Calculations on a near-interface Ge vacancy in SiO2/Si0.5Ge0.5(001) (Si0.5Ge0.5 pseudomorphic to Si) (9.1 Å deep in Si0.5Ge0.5 from interface 2, site coordinated by 2 Ge and 2 Si) with r²SCAN (remark: one site in one model; a nearby site is lower; a lower state of another sort isn't counted; not converged with the cell's size; the same calculation in HSE06 missed its lab check) yield a trap energy ET − EV for the -1/-2 transition, with respect to the Si0.5Ge0.5 valence band of 0.34 eV.